DFT results

orthorhombic Ta2FeB2 (#71); r²SCAN; V_zz at the Ta nucleus -3.91 ×10²¹ V/m²; Ta-site field-gradient asymmetry parameter 0.61; magnitude of the Ta quadrupole coupling constant 299 MHz; frequency of the uppermost Ta NQR line 61.7 MHz; V_zz at the Fe nucleus -5.25 ×10²¹ V/m²; Fe-site field-gradient asymmetry parameter 0.45
monoclinic Co4IrS8 (#12); r²SCAN; plasma frequency 0.61 eV; root-mean-square Fermi velocity 1.67 ×10⁵ m/s; bulk resistivity × electron mean free path 265 ×10⁻¹⁶ Ω m²; plasma frequency along the direction where it is lowest 0.56 eV; maximum plasma energy ħω_p 0.65 eV; ρ_0λ along the best axis 241 ×10⁻¹⁶ Ω m²